- rorisite (calcium fluorochloride), (001) face: DFT-r2SCAN γ_surf 0.1 J m⁻²
- (110)-oriented Y2Ni4Ga3 surface [Cmce, no. 64], without spin polarization: DFT-r2SCAN γ_surf 1.4 J m⁻²
- CaBi2O6 [P-31m], (11-21) surface: DFT-r2SCAN γ_surf 0.8 J m⁻²
- CaS3 (calcium trisulfide) [P-42_1m, no. 113], (101) face: DFT-r2SCAN γ_surf 0.3 J m⁻²
- (110)-oriented Ba3Nb4O12 surface [P4/mmm, no. 123]: DFT-r2SCAN γ_surf 1.2 J m⁻²
- GdRhTe [Pnma], (210) surface: r²SCAN+rVV10 γ_surf 0.9 J m⁻²
- Gd2BiO2 [I4/mmm], (103) surface: r²SCAN+rVV10 γ_surf 1.0 J m⁻²
- Ta2Nb3Mo2 [R-3m], (10-17) surface: DFT-r2SCAN γ_surf 2.6 J m⁻²
- (21-30)-oriented U2Al surface [P6/mmm, no. 191]: DFT-r2SCAN γ_surf 1.5 J m⁻²
- (100)-oriented Ag3Au7 surface [C2/m, no. 12]: DFT-r2SCAN γ_surf 1.0 J m⁻²
- (105)-oriented TmNi2Ge2 surface [I4/mmm, no. 139], without spin polarization: DFT-r2SCAN γ_surf 1.4 J m⁻²
- BaSr3Ag4 [Pm], (20-1) surface: DFT-r2SCAN γ_surf 0.5 J m⁻²
- TbCu4Al8 [I4/mmm], (100) surface: DFT-r2SCAN γ_surf 1.1 J m⁻²
- (10-17)-oriented La2NiAl6Si4 surface [R-3m, no. 166], without spin polarization: DFT-r2SCAN γ_surf 0.9 J m⁻²
- (111)-oriented La2Pd2O7 surface [Fd-3m, no. 227]: DFT-r2SCAN (remark: may be polar) γ_surf 1.2 J m⁻²
- (110)-oriented Sc3Ir5Si2 surface [P4/mbm, no. 127], a different cut: DFT-r2SCAN γ_surf 2.1 J m⁻²